Simulation summary

crystal & symmetry & functional & remark & enthalpy of mixing ΔH$_{mix}$ from the Pmm2 end members Co$_2$Ni$_3$CuAl$_6$ and Co$_2$Pt$_3$CuAl$_6$ [meV atom⁻¹] \\
\hline
Co2Ni2PtCuAl6 & Pmm2 & r2SCAN meta-GGA & doubtful: it includes the strain energy of another functional's geometry & -7.850 \\